With LDA, we obtain for AlAuScLi (space group F-43m, no. 216) a conduction-band effective mass of 0.90 m₀.